Calculated properties

Within r2SCAN meta-GGA, rhombohedral Mg7 Se2 Te5 (R3m, no. 160) is found to have a lowest zone-centre optic mode frequency (negative when imaginary) of 22.28 cm^-1.
Within MACE-MPA-0 (machine-learned potential), triclinic Cs2 O1 Sb2 Te3 (P1, no. 1) is found to have an atomic volume of 43.7 Å3/atom.
tetragonal Cs1 Fr2 H3 (I4/mmm, no. 139) (on the lattice of Fr2RbH3) was studied in DD-r2SCANH, where its computed band gap equals 4.09 eV.
Within r2SCAN meta-GGA, orthorhombic Cd1 Mg1 S1 Te1 (Pmm2, no. 25) (-1.5% biaxial strain in the (001) plane) is found to have a unit cell dimension a of 4.283 Å, a lattice constant b of 4.310 Å, a c lattice constant of 6.190 Å, a D_calc of 4.307 g cm⁻³, a mean NN distance of 2.577 Å and a minimum first-shell distance around Te of 2.754 Å.
Within r2SCAN meta-GGA, rhombohedral Cs1 Li2 P1 (R-3m, no. 166) is found to have a formation energy per atom of -0.66 eV/atom.
orthorhombic N4 Sc2 W1 (Fddd, no. 70) was studied in DSH, where its computed minimum direct energy gap equals 2.013 eV.
Within DFT-LDA, orthorhombic manganese(II) telluride (Cmc2_1, no. 36) (+0.8% uniaxial strain along [100]) is found to have a largest local spin magnetic moment μ_spin of 4.476 Bohr magnetons. In the lab, unstrained MnTe (NiAs type, P63/mmc) shows an ordered moment of 5 μB (for Mn).
Within r2SCAN+SOC, Ca3In2O6 (I4/mmm) (at 6 GPa) is found to have an atomic volume of 13.8 Å3/atom.
Within SevenNet-0 (machine-learned potential), tetragonal Ca1 Ga2 Sr3 (P4/mmm, no. 123) is found to have a formation energy per atom of -0.22 eV/atom.
monoclinic Nb4 S3 Te5 (Cm, no. 8) was studied in r2SCAN+D3(BJ), where its formation energy per atom equals -0.78 eV/atom.
Within r2SCAN+D3(BJ)-ATM, orthorhombic Ga1 In2 N4 Sc1 (Pmm2, no. 25) is found to have an atomic volume of 11.5 Å3/atom.
Within DFT (PBEsol), tetragonal Ag1 In2 Li1 Se4 (I-4, no. 82) (on the lattice of NaLiIn2Se4) (remark: doubtful) is found to have an εs of 11.3.
hexagonal Nb1 Pd1 Ru1 (P6_3/mmc, no. 194) was studied in HSE06 hybrid DFT, where its atomic volume equals 15.2 Å3/atom.
hexagonal Ge1 Sn1 Sr2 Zn2 (P-6m2, no. 187) (on the lattice of Ba2Zn2GeSn) was studied in HISS (remark: doubtful), where its DOS near EF (about ±0.2 eV) equals 0.234 states/eV per atom.
Within r2SCAN-L, hexagonal Cu1 Sn1 Zr1 (P6_3mc, no. 186) is found to have a computed band gap of 0.00 eV.
Within mTASK, orthorhombic tantalum monoboride (Cmcm, no. 63) (+1.5% uniaxial strain along [001], other dimensions held) is found to have a DOS near EF (about ±0.2 eV) of 0.183 states/eV per atom and an average Fermi velocity of 7.163 10⁵ m/s.